First-principles data

Formula	Method	Remark	Result
amorphous Zr65Ba19Ti16 oxide	r2SCAN with HSE06's shift	a learned potential made the glass	calculated E_g (Tauc) 4.768 eV; index of refraction (n) for 633 nm light 2.117
a-Ge37Sb22Te41 (at.%)	r2SCAN with HSE06's shift	a learned potential made the glass; this method failed a lab check: Tauc gap, between like materials	calculated E_g (Tauc) 0.321 eV
a-ZrO2-SiO2 (molar ratio 72:28)	r2SCAN with HSE06's shift	a learned potential made the glass	calculated E_g (Tauc) 5.250 eV; index of refraction (n) for 633 nm light 1.985
a-B2O3–SiO2–SrO (47.1 mol% B2O3, 45.6 mol% SiO2, 7.4 mol% SrO)	r2SCAN with HSE06's shift	a learned potential made the glass	calculated E_g (Tauc) 7.623 eV; index of refraction (n) for 633 nm light 1.482
a-Ta2O5–PbO–TiO2–GeO2 (38.9 mol% Ta2O5, 40.3 mol% PbO, 11.1 mol% TiO2, 9.7 mol% GeO2)	r2SCAN with HSE06's shift	a learned potential made the glass	calculated E_g (Tauc) 4.194 eV; index of refraction (n) for 633 nm light 2.137
amorphous Hf62Zr21Al17 oxide	r2SCAN with HSE06's shift	a learned potential made the glass	calculated E_g (Tauc) 5.292 eV; index of refraction (n) for 633 nm light 2.089
a-Ge31Sb27Te25S17 (at.%)	r2SCAN with HSE06's shift	a learned potential made the glass; this method failed a lab check: Tauc gap, between like materials	calculated E_g (Tauc) 0.401 eV
amorphous Hf39Al26Ba21Y14 oxide	r2SCAN with HSE06's shift	a learned potential made the glass	calculated E_g (Tauc) 5.518 eV; index of refraction (n) for 633 nm light 1.896
a-SiO2–CaO–Y2O3 (76 mol% SiO2, 19.8 mol% CaO, 4.2 mol% Y2O3)	r2SCAN with HSE06's shift	a learned potential made the glass	calculated E_g (Tauc) 6.700 eV; index of refraction (n) for 633 nm light 1.576
amorphous Si56Mg44 oxynitride with 21% N	r2SCAN with HSE06's shift	a learned potential made the glass	calculated E_g (Tauc) 5.511 eV; index of refraction (n) for 633 nm light 1.680
a-Ge25As27Te48 (at.%)	r2SCAN with HSE06's shift	a learned potential made the glass; this method failed a lab check: Tauc gap, between like materials	calculated E_g (Tauc) 0.629 eV
a-BaO–ZnO–SiO2 (45 mol% BaO, 32 mol% ZnO, 23 mol% SiO2)	r2SCAN with HSE06's shift	a learned potential made the glass	calculated E_g (Tauc) 3.936 eV; index of refraction (n) for 633 nm light 1.817
a-Ta2O5–SiO2–Al2O3–La2O3 (41.5 mol% Ta2O5, 46.2 mol% SiO2, 6.2 mol% Al2O3, 6.2 mol% La2O3)	r2SCAN with HSE06's shift	a learned potential made the glass	calculated E_g (Tauc) 5.085 eV; index of refraction (n) for 633 nm light 1.859
a-HfO2-ZrO2-SiO2 (molar ratio 55:29:16)	r2SCAN with HSE06's shift	a learned potential made the glass	calculated E_g (Tauc) 5.349 eV; index of refraction (n) for 633 nm light 2.048
a-Si12Se88 (at.%)	r2SCAN with HSE06's shift	a learned potential made the glass; this method failed a lab check: Tauc gap, between like materials	calculated E_g (Tauc) 1.467 eV
a-La0.51Hf0.49O1.45N0.2	r2SCAN with HSE06's shift	a learned potential made the glass	calculated E_g (Tauc) 3.992 eV; index of refraction (n) for 633 nm light 2.156
a-Ta2O5–PbO–Bi2O3 (47.2 mol% Ta2O5, 42.5 mol% PbO, 10.2 mol% Bi2O3)	r2SCAN with HSE06's shift	a learned potential made the glass	calculated E_g (Tauc) 4.032 eV; index of refraction (n) for 633 nm light 2.185
amorphous Ta66Nb18Zr11La5 oxide	r2SCAN with HSE06's shift	a learned potential made the glass	calculated E_g (Tauc) 4.477 eV; index of refraction (n) for 633 nm light 2.108
a-Hf0.81Si0.19O1.26N0.49	r2SCAN with HSE06's shift	a learned potential made the glass	calculated E_g (Tauc) 3.907 eV; index of refraction (n) for 633 nm light 2.191
amorphous Si59Mg28Zr8Y5 oxynitride with 15% N	r2SCAN with HSE06's shift	a learned potential made the glass	calculated E_g (Tauc) 4.874 eV; index of refraction (n) for 633 nm light 1.709
a-SiO2–Al2O3–SrO (82.6 mol% SiO2, 8.7 mol% Al2O3, 8.7 mol% SrO)	r2SCAN with HSE06's shift	a learned potential made the glass	calculated E_g (Tauc) 6.917 eV; index of refraction (n) for 633 nm light 1.498
amorphous Y35Al25Zr23Hf17 oxide	r2SCAN with HSE06's shift	a learned potential made the glass	calculated E_g (Tauc) 5.444 eV; index of refraction (n) for 633 nm light 1.984
a-Ge19Te54Se27 (at.%)	r2SCAN with HSE06's shift	a learned potential made the glass; this method failed a lab check: Tauc gap, between like materials	calculated E_g (Tauc) 0.935 eV
a-SiO2-ZrO2 (molar ratio 79:21)	r2SCAN with HSE06's shift	a learned potential made the glass	calculated E_g (Tauc) 5.907 eV; index of refraction (n) for 633 nm light 1.573